Computed values

formula; space group; system; functional; remark; result
Sc4GaC2Sb; P-6m2; -; PBEsol; -; lowest optical phonon at the zone centre (negative if imaginary) 68.77 cm⁻¹
NaCaYF6; P3; -; PET-MAD-S 1.6 (machine-learned potential); without LO-TO splitting; highest zone-center phonon frequency 434 cm-1
beta-lithium metaaluminate; -; -; HSE06; without LO-TO splitting; highest zone-center phonon frequency 829 cm-1
ScIr2In; Fm-3m; on the lattice of ScNi2In; HSE06; -; density of states within about 0.2 eV of the Fermi level 0.078 states/eV per atom
CaYAsS; R3m; -; PBEsol; -; mean electron effective mass 0.27 m_e
MgInAlSe3S; P1; -; r2SCAN; doubtful; hole mass (harmonic mean over directions) 1.058 m_e
Ti4ZrN4; I4/m; (001) plane strained biaxially by -3%; PBEsol; without LO-TO splitting; highest zone-center phonon frequency 663 cm-1
Cr2ZnB; P6_3/mmc; -; HSE06; -; lowest optical phonon at the zone centre (negative if imaginary) 95.44 cm⁻¹